amorphous SiO2 with 4.1 OH per nm², reaction C2H2N3* + H2O → triazole + OH* at a full inhibitor layer of 1,2,4-triazole (bound by triazole + OH* → C2H2N3* + H2O; 3.4 per nm²), 1.45 nm² cell, gas at 10 Pa by transition-state theory on HSE06-D3(BJ)//r2SCAN+rVV10 (remark: r2SCAN+rVV10 missed its lab check on layers' densities and losses; one patch of a glass that a learned potential made; the loss may only thin the layer; the slab has a lower form) → log₁₀ of the net reaction rate per surface site (s⁻¹) at 150 °C, side reactions ignored 3.7, log₁₀ of the net reaction rate per surface site (s⁻¹) at 250 °C, side reactions ignored 3.1, log₁₀ of the net reaction rate per surface site (s⁻¹) at 350 °C, side reactions ignored 2.7, log₁₀ of the net reaction rate per surface site (s⁻¹) at 450 °C, side reactions ignored 2.4
clean (110) surface of molybdenum, reaction toluidine → C7H8N* + H* (by C-H scission; toluidine = p-toluidine), 1.12 nm² slab cell, gas phase at 10 Pa by transition-state theory on rev-vdW-DF2//r2SCAN+rVV10 (remark: this method missed its lab check on sticking probabilities) → log₁₀ of the net reaction rate per surface site (s⁻¹) at 150 °C, side reactions ignored 4.4, log₁₀ of the net reaction rate per surface site (s⁻¹) at 250 °C, side reactions ignored 4.3, log₁₀ of the net reaction rate per surface site (s⁻¹) at 350 °C, side reactions ignored 4.3, log₁₀ of the net reaction rate per surface site (s⁻¹) at 450 °C, side reactions ignored 4.3
clean (110) surface of tungsten, reaction Hf(NMe2)4 → C8H23HfN4* + H* (by C-H scission; Hf(NMe2)4 = tetrakis(dimethylamido)hafnium) at a full inhibitor layer of chlorotrimethylsilane (bound by SiMe3Cl → SiC3H9* + Cl*; 2.0 per nm²), 1.48 nm² slab cell, gas phase at 10 Pa by transition-state theory on r2SCAN+rVV10 (remark: not checked against measurements; a product has no bond to the surface, and might desorb; assumes that the H is carried off; the inhibitors move aside, over an unknown barrier; with estimated vibrations) → log₁₀ of the net reaction rate per surface site (s⁻¹) at 150 °C, side reactions ignored -5.2, log₁₀ of the net reaction rate per surface site (s⁻¹) at 250 °C, side reactions ignored -5.5, log₁₀ of the net reaction rate per surface site (s⁻¹) at 350 °C, side reactions ignored -5.7
clean (0001) surface of ruthenium, reaction C5H14NSi* + H2 → SiMe3(NMe2) + H* at a full inhibitor layer of (dimethylamino)trimethylsilane (bound by SiMe3(NMe2) → SiC5H14N* + ½ H2; 1.9 per nm²), 1.57 nm² slab cell, gas phase at 10 Pa by transition-state theory on r2SCAN+rVV10 (remark: this method missed its lab check on layers' densities and losses; a barrierless path may exist; includes a rearrangement of the surface; the adsorbed molecule has a nearly broken bond; the loss may only thin the layer) → log₁₀ of the net reaction rate per surface site (s⁻¹) at 150 °C, side reactions ignored -1.6, log₁₀ of the net reaction rate per surface site (s⁻¹) at 250 °C, side reactions ignored 2.4, log₁₀ of the net reaction rate per surface site (s⁻¹) at 350 °C, side reactions ignored 3.7, log₁₀ of the net reaction rate per surface site (s⁻¹) at 450 °C, side reactions ignored 3.8
Ru(0001) surface covered by disordered RuO2 with 3.8 OH/nm² (Ru native-oxide model), reaction BuSH → SBu* + H* (by S-H scission; BuSH = butanethiol), 1.57 nm² slab cell, gas phase at 10 Pa by transition-state theory on rev-vdW-DF2//r2SCAN+rVV10 (remark: this method missed its lab check on sticking probabilities; its electronic state is in doubt; one patch of a glass that a learned potential made; the product can fall back, so it assumes a further step that takes 1 s) → log₁₀ of the net reaction rate per surface site (s⁻¹) at 150 °C, side reactions ignored -1.9, log₁₀ of the net reaction rate per surface site (s⁻¹) at 250 °C, side reactions ignored -2.7, log₁₀ of the net reaction rate per surface site (s⁻¹) at 350 °C, side reactions ignored -4.5, log₁₀ of the net reaction rate per surface site (s⁻¹) at 450 °C, side reactions ignored -5.9
TiN(111) + 1 ML O (next-layer N sites) + 1/3 ML H (on O), reaction O-H* + HfCl4 → O-HfCl3* + HCl at a full inhibitor layer of trimethoxy(propyl)silane (bound by Si(nPr)(OMe)3 + H* → SiC5H13O2* + CH4O; 1.8 per nm²), 1.62 nm² slab cell, gas phase at 10 Pa by transition-state theory on optB88-vdW//r2SCAN+rVV10 (remark: not checked against measurements; an unconfirmed saddle; other bonds change too; the separated products may be too high; with estimated vibrations) → log₁₀ of the net reaction rate per surface site (s⁻¹) at 150 °C, side reactions ignored -2.3, log₁₀ of the net reaction rate per surface site (s⁻¹) at 250 °C, side reactions ignored -2.2, log₁₀ of the net reaction rate per surface site (s⁻¹) at 350 °C, side reactions ignored -2.1
bare Cu(111), reaction Hf(NMe2)4 → C8H23HfN4* + H* (by C-H scission; Hf(NMe2)4 = tetrakis(dimethylamido)hafnium) at a full inhibitor layer of benzotriazole (bound by benzotriazole → C6H4N3* + ½ H2; 4.7 per nm²), 1.48 nm² cell, gas at 10 Pa by transition-state theory on rev-vdW-DF2//r2SCAN+rVV10 (remark: not checked against measurements; a surface atom is drawn up, over an unknown barrier; from a constrained structure, not a true saddle; the final products' energy is unknown; with estimated vibrations) → log₁₀ of the net reaction rate per surface site (s⁻¹) at 150 °C, side reactions ignored -43.2, log₁₀ of the net reaction rate per surface site (s⁻¹) at 250 °C, side reactions ignored -36.0, log₁₀ of the net reaction rate per surface site (s⁻¹) at 350 °C, side reactions ignored -31.0
amorphous Si3N4 surface with 4.3 NH2 nm⁻² and 4.3 NH nm⁻², reaction N-H* + MoO2Cl2 → N-MoO2Cl* + HCl at a full inhibitor layer of pinacolborane (bound by HBpin + H* → BC6H12O2* + H2; 1.7 per nm²), less one molecule per cell,, 1.16 nm² slab cell, gas phase at 10 Pa by transition-state theory on r2SCAN+rVV10 (remark: not checked against measurements; its edge-sharing tetrahedra may be unusually reactive; one patch of a glass that a learned potential made; the slab has a lower form; with estimated vibrations) → log₁₀ of the net reaction rate per surface site (s⁻¹) at 250 °C, side reactions ignored 0.5, log₁₀ of the net reaction rate per surface site (s⁻¹) at 400 °C, side reactions ignored 1.2, log₁₀ of the net reaction rate per surface site (s⁻¹) at 550 °C, side reactions ignored 1.0
OH-terminated amorphous Al2O3 (7.2 OH nm⁻²), reaction MoCl5 → MoCl4* + Cl* at a full inhibitor layer of acetic acid (bound by AcOH + OH* → C2H3O2* + H2O; 5.4 per nm²), 1.11 nm² slab cell, gas phase at 10 Pa by transition-state theory on HSE06-D3(BJ)//r2SCAN+rVV10 (remark: not checked against measurements; from a constrained structure, not a true saddle; one patch of a glass that a learned potential made; the final products' energy is unknown; the reference layer relaxed to a lower form; the slab has a lower form; with estimated vibrations) → log₁₀ of the net reaction rate per surface site (s⁻¹) at 250 °C, side reactions ignored -27.2, log₁₀ of the net reaction rate per surface site (s⁻¹) at 400 °C, side reactions ignored -21.7, log₁₀ of the net reaction rate per surface site (s⁻¹) at 550 °C, side reactions ignored -18.1
OH-terminated amorphous HfO2 (6.7 OH nm⁻²), reaction O-H* + Hf(MeCp)2Me2 → O-Hf(MeCp)Me2* + MeCpH (Hf(MeCp)2Me2 = dimethylbis(methylcyclopentadienyl)hafnium) at a full inhibitor layer of (dimethylamino)trimethylsilane (bound by SiMe3(NMe2) + H* → SiC3H9* + C2H7N; 2.5 per nm²), 1.19 nm² slab cell, gas phase at 10 Pa by transition-state theory on rev-vdW-DF2//r2SCAN+rVV10 (remark: not checked against measurements; from a constrained structure, not a true saddle; one patch of a glass that a learned potential made; the final products' energy is unknown; with estimated vibrations) → log₁₀ of the net reaction rate per surface site (s⁻¹) at 150 °C, side reactions ignored -41.9, log₁₀ of the net reaction rate per surface site (s⁻¹) at 250 °C, side reactions ignored -34.4, log₁₀ of the net reaction rate per surface site (s⁻¹) at 350 °C, side reactions ignored -29.3
amorphous WO3, OH coverage 4.1 nm⁻² (native WOx model), reaction O-H* + Hf(NMe2)4 → O-Hf(NMe2)3* + HNMe2 (Hf(NMe2)4 = tetrakis(dimethylamido)hafnium) at a full inhibitor layer of acetic acid (bound by AcOH + OH* → C2H3O2* + H2O; 3.4 per nm²), less one molecule per cell,, 1.46 nm² slab cell, gas phase at 10 Pa by transition-state theory on r2SCAN+rVV10 (remark: not checked against measurements; from a constrained structure, not a true saddle; its electronic state is in doubt; may be too low, as electrons probably enter the slab's coarsely sampled conduction band; one patch of a glass that a learned potential made; the constraint may raise the top; with estimated vibrations) → log₁₀ of the net reaction rate per surface site (s⁻¹) at 150 °C, side reactions ignored 4.1, log₁₀ of the net reaction rate per surface site (s⁻¹) at 250 °C, side reactions ignored 3.1, log₁₀ of the net reaction rate per surface site (s⁻¹) at 350 °C, side reactions ignored 1.8
OH-terminated amorphous Ta2O5 (4.7 OH nm⁻²), reaction O-[C5H13O2Si]* + HfCl4 → O-HfCl3* + [C5H13O2Si]Cl at a full inhibitor layer of trimethoxy(propyl)silane (bound by Si(nPr)(OMe)3 + H* → SiC5H13O2* + CH4O; 1.6 per nm²), less one molecule per cell,, 1.27 nm² slab cell, gas phase at 10 Pa by transition-state theory on ωB97M-V//r2SCAN+rVV10 (remark: not checked against measurements; one patch of a glass that a learned potential made; the slab has a lower form; with estimated vibrations) → log₁₀ of the net reaction rate per surface site (s⁻¹) at 150 °C, side reactions ignored -15.1, log₁₀ of the net reaction rate per surface site (s⁻¹) at 250 °C, side reactions ignored -9.7, log₁₀ of the net reaction rate per surface site (s⁻¹) at 350 °C, side reactions ignored -6.1